DFT results

Within PBEsol+DMFT at 600 K with a fixed double counting, paramagnetic, Co₂Pd₂Rh [I4/mmm] (double counting: fixed, kelvin: 600) is found to have an energy gap from paramagnetic DMFT of 0.0 eV, a DMFT mass enhancement of 3.40, a γ per formula unit (DMFT) of 97.6 mJ/(mol K²), a maximum persistent local magnetic moment along one axis in the paramagnetic state (DMFT) of 1.50 μ_B and a largest single-axis instantaneous local moment from dynamical mean-field theory of 1.90 μ_B.

Within r²SCAN+DMFT at 600 K with a fixed double counting, paramagnetic, N₁₆Sr₈Ti₇V [P4mm] (double counting: fixed, bands: r2scan, kelvin: 600) is found to have an energy gap from paramagnetic DMFT of 0.0 eV.